Simulation summary

loss of one I atom from adsorbed SiI₂ to the Ni/Si-terminated NiSi(111) surface, leaving SiI* and I* by RPBE//rev-vdW-DF2 (remark: the saddle has no imaginary mode on a rigid slab; the surface itself rearranges; the barrier may be too low, as DFT didn't follow the whole path) => saddle-point energy with respect to the gaseous reactant -1.79 eV